First-principles data

| formula | symmetry | theory | result |
|---|---|---|---|
| Gd₂ThO₂S₃ | I4mm | r2SCAN meta-GGA | mean atomic volume 20.1 A^3/atom |
| Ag₃V₂F₁₄ | P3 | r²SCAN+U | volumetric mass density 3.81 g/cm^3; formation energy with respect to competing phases 63 meV per atom |
| Y₄Cu₃Al₅ | P2/m | r2SCAN meta-GGA | formation energy -0.46 eV atom⁻¹ |
| RbLa₂I₄Br | I4/mcm | HSE06+D3 | calculated band gap 0.72 eV |
| Rb2TcBr6 | Fm-3m | HSE06 hybrid DFT | calculated band gap 2.59 eV |
| Mo₂ZnN | P6₃/mmc | r2SCAN meta-GGA | mean atomic volume 12.6 A^3/atom |
| AgMn(SO₄)₂ | C2/m | r²SCAN+U | mean atomic volume 12.8 A^3/atom |
| HfMn₆Ge₆ | P6/mmm | r2SCAN meta-GGA | calculated band gap 0.00 eV |
| Fe₂VO₅ | P1̄ | r2SCAN meta-GGA | volumetric mass density 4.45 g/cm^3; formation energy with respect to competing phases 75 meV per atom; energy of cohesion 5.49 eV atom⁻¹ |
| MoCoSi | Pnma | r2SCAN meta-GGA | mean atomic volume 12.4 A^3/atom |
| CsIBr2 | R-3m | r²SCAN+rVV10 | mean atomic volume 38.4 A^3/atom |
| FeCo₃ | P4/mmm | r2SCAN meta-GGA | largest atomic magnetic moment 2.99 μ_B; magnetization 2.23 T; absolute value of the spin polarization at EF 69 % |